First-principles data

1. W7Zn [Cmme]: r2SCAN volume 15.7 Å³ per atom